First-principles data

[r2SCAN meta-GGA] Sn3Ga2 (I4/mmm, No. 139): volume = 23.7 Å³ per atom
[r2SCAN meta-GGA] Pt2Ba6N (P21/c, No. 14): electrons per atom (filled shells, Ba 5p) = 6.0, band centre from the Fermi level (filled shells, Ba 5p) = -14.12 eV, electrons per atom (filled shells, Pt 5d) = 9.5, band centre from the Fermi level (filled shells, Pt 5d) = -2.76 eV, electrons per atom (filled shells, N 2p) = 4.7, band centre from the Fermi level (filled shells, N 2p) = -1.99 eV
[r2SCAN+rVV10 shifted to the HSE06 gap] InScBa2Te5 (Cmc21, No. 36): refractive index at 589 nm (along a) = 3.60, refractive index at 589 nm (along b) = 3.14, refractive index at 589 nm (along c) = 3.41
[r2SCAN meta-GGA] Zn2NbHf (P4/mmm, No. 123): states at Fermi level with spin-orbit coupling = 0.51 per eV per atom, cohesive energy with spin-orbit coupling = 4.00 eV/atom